Simulation summary

Substitutional Pt on the Ni site in CoPd2Ni (space group Cmmm, orthorhombic) (1 in every 8 substituted) was studied in DFT-PBEsol, where its unit-cell edge length a equals 5.317 Å, its lattice constant b equals 7.278 Å, its cell length c equals 2.652 Å, its mean dopant-site bond length (CN = 12) equals 2.664 Å and its relative variation of the volume per atom equals 1.274 %.

Within optPBE-vdW, a neutral F interstitial defect in SrCaCr2O8 (space group I-4m2, tetragonal) (36-atom simulation cell, with respect to the elemental phases) (remark: doubtful: it includes the strain energy of another functional's geometry) is found to have a defect formation energy of 0.01 eV.